Computed values

Au2Pd2La5 (Cmce) was studied in r2SCAN meta-GGA, where its electronic density of states at the Fermi level N(EF) equals 1.00 per eV per atom. Within r2SCAN meta-GGA, La2Co3Ge (R-3m) is found to have an electronic density of states at the Fermi level N(EF) of 0.60 per eV per atom.